Computed values

Formula, System, Functional, Remark, "Shortest interfacial S-Hf bond, adsorbate S to substrate Hf [Å]", "S-H(ads)···O hydrogen bond length (shortest, H···O) [Å]", Largest adsorption-induced change in S-H bond length [Å]
EtSH adsorbed on bare amorphous HfO2, "coverage 0.84 per nm², intact", r2SCAN+rVV10, "one small patch, and a learned potential made the glass; at best metastable, as a reacted form is lower in r2SCAN+rVV10", 2.67, 1.79, 0.049